Computed values

| Formula | Space group | System | Functional | Remark | Result |
|---|---|---|---|---|---|
| Cr2GeO5 | P-1, #2 | - | DFT (r2SCAN) | - | volume 10.5 Å³ per atom |
| V3O4 | I41md | - | r2SCAN+U | - | net magnetic moment 0.00 μB per atom |
| Sr2AgCdSnBi | P3m1, #156 | (01-12) facet | DFT (r2SCAN) | - | surface energy 0.58 J/m² |
| FeSi2P3 | Imm2, #44 | (010) facet | DFT-PBEsol | - | surface energy 0.66 J/m² |
| intermetallic MoRu7 | P-6m2, #187 | - | r2SCAN with the coupling to phonons | - | Sommerfeld coefficient γ in r2SCAN 24.42 mJ/(mol K²) |
| SrB2O3(OH)2 | P2_1, #4 | - | r2SCAN+rVV10 | - | net magnetic moment 0.00 μB per atom |
| RhVS3 | R3c | - | r2SCAN+rVV10 | - | volume 16.7 Å³ per atom |
| zinc gold oxide (Zn2Au2O3) | P2_1/c, #14 | - | PET-MAD, harmonic, on a structure that the potential relaxed and DFT didn't | - | lowest optical phonon at Γ (negative if imaginary) by a learned potential 13 cm⁻¹; highest phonon at Γ without the LO shift by a learned potential 656 cm⁻¹; lowest phonon among the waves that double the cell (negative if imaginary) by a learned potential 3 cm⁻¹; most imaginary phonon (negative, or 0 if there is none) by a learned potential 0 cm⁻¹; top of the phonon spectrum by a learned potential 656 cm⁻¹; mean phonon frequency by a learned potential 273 cm⁻¹ |
| Sr3ZrSe5 | P21/c | - | DFT (r2SCAN) | - | density 4.74 g/cm³; energy above competing phases 108 meV/atom; cohesive energy 4.64 eV/atom |
| intermetallic Pu5AgHg2 | Cmmm, #65 | - | DFT (r2SCAN) | - | net magnetic moment 3.90 μB per atom |
| intermetallic Pr2Co2In | I4_1/amd, #141 | - | DFT (r2SCAN) | 4f moments left out | net magnetic moment 0.39 μB per atom |
| MnCo3 | Immm | (015) surface | DFT (r2SCAN) | - | surface energy 2.58 J/m² |
| praseodymium platinum silicide (PrPtSi) | P6_3/mmc, #194 | - | DFT (r2SCAN) | - | volume 21.8 Å³ per atom |
| SiTeSe | P2_1/c, #14 | - | r2SCAN+rVV10 | - | computed band gap 1.70 eV |
| cobalt scandium selenide (Co2Sc2Se5) | Cmc2_1, #36 | - | r2SCAN+rVV10 | - | net magnetic moment 0.00 μB per atom |
| intermetallic Ta3FeRu4 | Pbam, #55 | - | DFT (r2SCAN) | - | density 13.85 g/cm³; energy above competing phases 90 meV/atom; cohesive energy 7.00 eV/atom; states at Fermi level 0.41 per eV per atom |
| strontium yttrium bismuth selenide (Sr2YBiSe5) | C2/m, #12 | - | DFT (r2SCAN) | - | computed least direct gap 1.78 eV |
| ErZrSbO5 | P2/c | - | DFT (r2SCAN) | - | density 6.62 g/cm³; energy above competing phases 94 meV/atom |
| platinum phosphide (Pt3P7) | P2_1/c, #14 | - | r2SCAN+rVV10 | - | density 8.53 g/cm³; energy above competing phases 32 meV/atom; states at Fermi level 0.07 per eV per atom |
| intermetallic FePd2 | Fddd, #70 | - | DFT (r2SCAN) | - | largest atomic moment 3.47 μB; magnetisation 1.06 T; size of the spin polarisation at Fermi level 35 %; lead of parallel spins over the best other order 143 meV per magnetic atom |
| scandium rhodium boride (ScRhB) | Cmcm, #63 | - | DFT (r2SCAN) | - | formation energy -0.69 eV per atom |
| chromium vanadium telluride (CrVTe4) | P2_1/c, #14 | - | r2SCAN+rVV10 | - | net magnetic moment 0.83 μB per atom |
| MgBeSe2 | I-42d | - | DFT (r2SCAN) | - | volume 21.3 Å³ per atom |
| iron molybdenum oxide (Fe3MoO6) | P-1, #2 | - | r2SCAN+U | - | largest atomic moment 3.90 μB; magnetisation 0.00 T; lead of parallel spins over the best other order -254 meV per magnetic atom |